Calculated properties

Ta₂VMnCo₂ in C2/m by PET-OMat-S (machine-learned potential) => E_f -0.27 eV/atom
Ti₃WIn₂ in P4/mmm by LDA (remark: doubtful: it includes the strain energy of another functional's geometry) => E_f -0.21 eV/atom
AuCrO₂ in R3̄m by HSE06 (remark: not the ground state) => E_f -1.49 eV/atom
CaBiN in Pmmn by PET-OMAD-S (machine-learned potential) => E_f -0.56 eV/atom
MgSi in P2₁/m by LDA (remark: doubtful: it includes the strain energy of another functional's geometry) => E_f -0.05 eV/atom
HfTiNi₆ in Cmmm by PBEsol => E_f -0.44 eV/atom
Zr₄NiGe in I422 by MACE-MPA-0 (machine-learned potential) => E_f -0.50 eV/atom
InAl₃P₃Sb in Amm2 by r2SCAN => E_f -0.45 eV/atom
Ba₂Sr₂InGa₃Al₄ in I4mm by r2SCAN => E_f -0.44 eV/atom
CsKSe in R3̄m by LDA => E_f -1.11 eV/atom
Sc4SnC2Sb in P-6m2 by HSE06 => E_f -0.86 eV/atom
YNi3Zn2 in Cmmm by PET-OMat-S (machine-learned potential) => E_f -0.41 eV/atom
LiZrNO in P6̄m2 by RPA@r²SCAN => E_f -2.17 eV/atom
Ti2N2O in C2/m by HSE06 (remark: doubtful: two programs disagree under PBEsol) => E_f -2.02 eV/atom
AgAuNi₁₀ in C2/m by LDA (remark: doubtful: it includes the strain energy of another functional's geometry) => E_f 0.14 eV/atom
SrLaCu₂Sb₂ in P3̄m1 by r2SCAN => E_f -0.88 eV/atom